Simulation summary

- C15 HfFe2 (Fd-3m): r²SCAN magnetovolume expansion 9.44 %, degree of lattice deformation between the magnetic and nonmagnetic structures 1.79 %